DFT results

When an unsupported 6-cation-layer (100) slab cleaved from ferroelectric o-ZrO2 (Pca21) (polar axis c, 1×2 cell, bare, doped with 1 Sr for Zr and 1 O vacancy per 51 Å² cell, dopants in the middle layers) is calculated with one-shot HSE06 on r2SCAN+rVV10 orbitals and geometries (remark: not checked against measurements; the doped film is only metastable), the E_sol vs. SrO (rock salt, consumed) and ZrO2 (monoclinic, released) is 1.183 eV per Sr. When the Au(Ga) defect in ZnInGaO4 [R3m, #160] (ordered model, q = 0, orientational average) is calculated with PBEsol (partly with r2SCAN force constants) + T-matrix and Boltzmann transport (remark: the same calculation in r2SCAN missed its lab check; the real, disordered material conducts heat much less well), the 300 K lattice thermal conductivity at a defect density of 1E17 cm-3 is 23.2 W/(m·K), the lattice thermal conductivity (LTC) with 1 × 10^18 defects/cm^3 at room temperature is 23.0 W/(m·K), the lattice heat conductivity for 1 × 10¹⁹ defects per cubic centimeter at room temperature is 21.6 W/(m·K), the lattice contribution to the thermal conductivity at room temperature with 1 × 10²⁰ defects per cm³ is 16.0 W/(m·K) and the lattice thermal conductivity at room temperature for a defect concentration of 1 × 10²¹ cm⁻³ is 8.06 W/(m·K). When Ti(NH2)I2* + H* → Ti(NH2)I* + HI* on TiN(100) (N/Ti termination) is calculated with rev-vdW-DF2 (remark: this method puts whole depositions too far uphill), the ΔE_rxn (species adsorbed separately) is 1.82 eV. When the gas-phase ligand-exchange reaction ReCl5 + Si2H6 → ReHCl4 + SiH3SiH2Cl is calculated with CCSD(T)//ωB97X-D3(BJ) (remark: not checked against measurements; strong spin-orbit coupling is left out), the enthalpy change of the reaction at 298 K is -23.4 kJ mol⁻¹. We ran B2GP-PLYP-D3(BJ)//ωB97X-D3(BJ) on the dissociation of YH2(OH) into YH(OH) and H in the gas phase (remark: not checked against measurements) and found that its dissociation energy at 0 K is 2.91 eV. When gaseous Se(NH2)(NEtMe)⁻ (doublet, in loosely held pieces, anion of: amido(ethylmethylamido)selenium) is calculated with ωB97X-D3(BJ) (remark: the ion is at best metastable), the Hirshfeld charge of the selenium atom is -0.60 e and the Hirshfeld spin population on the Se atom is 0.03. We ran rev-vdW-DF2 on CF on C-precovered Ru(0001) (3.9 C/nm²) (in-plane cell area 1.02 nm²) (remark: this method missed its lab check on clean surfaces; the search may have missed a lower arrangement of the layer) and found that its E_form (ref. CH4(g), HF(g), H2(g)) is 1.52 eV and its adsorption energy relative to that on the clean surface (positive = destabilized) is 0.48 eV. When a random distribution of Si on the Mo sublattice of Mo [Im-3m, #229] (3.0 for every 100 atomic sites of the perfect crystal) is calculated with LDA on PBEsol geometries, the density of states at the Fermi level is 0.56 states/(eV atom). We ran rev-vdW-DF2 on an ordered monolayer of the thiol C8H18S (R-SH → RS* + ½ H2, R = octyl) on bare Ir(111) (4.49 molecules per nm², 2 per cell) (remark: not checked against measurements; a thicker slab probably binds a little more strongly) and found that its reaction energy per molecule relative to the uncoated surface and gas-phase molecules (negative = favorable) is -2.35 eV and its reaction energy per unit area relative to the uncoated surface and gas-phase molecules (negative = favorable) is -10.5 eV/nm². We ran PBE0-D3(BJ)//ωB97X-D3(BJ) on a ligand-exchange intermediate for MoOCl4(g) + BH3(g) → MoH(O)Cl3(g) + BH2Cl(g) (on the singlet surface, new bonds made with the old ones still present) (remark: not checked against measurements) and found that its ΔH(298 K) relative to separated reactants is -79.0 kJ mol⁻¹. We ran r2SCAN with HSE06 band edges on the Pb(Si) defect in beta-Si3N4 [P6_3/m, #176] (remark: spin-orbit coupling matters here, and is left out; the host's gap may be too narrow) and found that its (0/2−) CTL above the VBM is 3.16 eV and its (0/2−) CTL below the CBM is 2.61 eV. When an O atom (bonded to 3 In and 1 Ga at 1.86 to 2.30 Å) in amorphous oxide of In and Ga in the atomic ratio 3:1 (quenched sample no. 2, free of defects) is calculated with r2SCAN with semicore states (remark: such values missed their lab check; a learned potential made the glass), the C_Q (e²qQ/h) of ¹⁷O is -1.93 MHz. When the N(i) defect in Mo5Si3 [I4/mcm, #140] is calculated with r2SCAN + defect scattering theory (remark: not checked against measurements), the Tr(Δρ0)/(3c) (c → 0) is 37.0 μΩ cm per at.%, the dρ_0,a/dc (c → 0) is 35.1 μΩ cm per at.% and the dilute-limit defect resistivity per at.% for current along c is 41.0 μΩ cm per at.%. We ran PBE0-D3(BJ) on r2SCAN+rVV10 geometries on the reaction Si-O + H2O → Si-OH + H-O of one molecule with one Si-O bond in a-SiO2 with a low mass density (one bond selected for low TS and product energies, r = 1.63 Å, CN(attacked Si) = 4 O, CN(leaving O) = 2 Si, angle at the leaving atom 160°) (remark: the glass is a bond-switching model) and found that its theoretical HOMO–LUMO gap at Γ of the initial molecule-free cell is 8.24 eV, its theoretical Γ-point band gap of the supercell in the pre-reaction complex is 7.82 eV, its theoretical HOMO–LUMO gap of the transition-state cell at Γ is 7.97 eV and its theoretical product-state energy gap of the cell at the Gamma point is 8.12 eV. We ran DD-PBE0 + transition-state theory with r2SCAN prefactors on oxygen vacancy in amorphous In–Ga–Zn–O (In:Ga:Zn = 2:3:1) (remark: a learned potential made the glass; not checked against measurements) and found that its standard deviation across samples of the Arrhenius activation energy of defect diffusion, charge state +2, 100 to 400 °C is 0.30 eV. We ran optB88-vdW//rev-vdW-DF2 on Cu(hfac)2 adsorbed on Al-terminated θ-CuAl2(001) precovered with 15.9 Al per nm² (1.83 nm² cell, hfac: hexafluoroacetylacetonate) (remark: the same calculation in rev-vdW-DF2 missed its lab check on clean surfaces; it may split as it lands; it binds differently on the clean surface) and found that its adsorption energy relative to that on the clean surface (positive = destabilized) is 1.59 eV.